First-principles data

When brookite-phase TiO₂ with 3 of the Ti sites in 8 formula units occupied by Ce (space group P1, single quasi-random configuration, relaxed stress-free cell) is calculated with r2SCAN+rVV10 (remark: not checked against measurements; the brookite cell is partly reconstructed; the brookite cell's phonons weren't tested), the mean bond length of Ti is 1.930 Å, the effective coordination number of Ti is 5.2, the mean bond length of Ce is 2.304 Å and the effective coordination number of Ce is 6.8. When the deprotonation of [Ni(C₂H₇NO)(H₂O)₄]²⁺ in water to give [Ni(C₂H₆NO)(H₂O)₄]⁺ and H⁺ (ligand, in any protonation state: ethanolamine) is calculated with PBE0-D3(BJ)/SMD//B3LYP-D4 with 12 explicit outer waters (remark: the same calculation in ωB97M-V/SMD missed its lab check; the method's mean absolute error on like measurements is 2.2 log units; a structure keeps a stray imaginary mode), the pKa at 25 °C is 6.7. When the etch step (*N)2SiF2 + COF2(g) → (*N)SiF3 + *N(COF) (COF2 breaking the Si-N back bond; once the site has reacted with 1 HF; the site also has a dative bond to *NH2) on β-Si₃N₄(0001) (NH₂: 6.0 nm⁻², NH: 6.0 nm⁻²) (1.50 nm² slab model) is calculated with transition-state theory on HSE06-D3(BJ)//r2SCAN+rVV10 (remark: r2SCAN+rVV10 missed its lab check on barriers), the log10 of the rate of crossing the barrier in s⁻¹ (from the gas at 1 Torr, per free site, 25 °C) is -17.7, the log10 of the rate of crossing the barrier in s⁻¹ (from the gas at 1 Torr, per free site, 250 °C) is -10.2, the log10 of the rate of crossing the barrier in s⁻¹ (from the gas at 1 Torr, per free site, 600 °C) is -5.9, the log10 of the rate constant of crossing the barrier in s⁻¹ (from the adsorbed state, 25 °C) is -12.5, the log10 of the rate constant of crossing the barrier in s⁻¹ (from the adsorbed state, 250 °C) is -2.5 and the log10 of the rate constant of crossing the barrier in s⁻¹ (from the adsorbed state, 600 °C) is 2.8. We ran ωB97M-V//ωB97X-D3(BJ) on F⁺ fragment ion production via e⁻ + C₂F₃Cl → CFClCF + F⁺ + 2e⁻ in the gas phase (parent molecule: chlorotrifluoroethylene) and found that its thermochemical threshold energy at 0 K is 22.92 eV. We ran PBEsol on r2SCAN+rVV10 geometries on an unsupported (112̄0) slab of corundum-type α-Al₂O₃ (space group R3̄c) containing 4 cation layers (orientation given in the axes of a 4.8 × 4.8 × 13.0 Å cell, both faces clean) (remark: not checked against measurements) and found that its surface energy (mean of both faces) is 2.15 J/m2, its energy relative to the bulk α (corundum, R-3c) phase is 596.9 meV per cation and its magnitude of the difference between its faces' vacuum levels is 0.00 eV. When a surface Si atom (bonded to 3 Si, and to O of the adsorbate; 2.6 Å below the adsorbate-free surface's top heavy atom; one of 3 alike) beside reacted RuO4 (split into O2Ru (on Si) and 2 × O (on Si)) on Si(100)-(2×1):H with H–Si–Si–H dimers (surface concentration Γ = 0.85 nm⁻²) is calculated with HSE06 ΔSCF on r2SCAN+rVV10 geometries (remark: its lab check passed, but had no case like this; other products may be lower), the core-level Si 2p3/2 binding energy (from the vacuum level of the adsorbate-free surface, calibrated to one measured line) is 104.62 eV and the core-level Si 2p3/2 binding-energy shift (relative to the substrate's own line) is 0.71 eV. We ran r2SCAN+rVV10//rev-vdW-DF2 on the reaction CH2NH* → CHNH* + H* on Si-terminated PtSi(011) (axes b < a < c) (remark: the same calculation in rev-vdW-DF2 missed its lab check) and found that its activation barrier from the adsorbed reactant is 1.18 eV and its energy of the transition state relative to the gas-phase reactant is -1.16 eV. We ran r2SCAN + spin-orbit coupling on Pd₅TlP [P4/mmm] (after r2SCAN structural relaxation) and found that its mean Fermi velocity is 6.96 ×10⁵ m/s.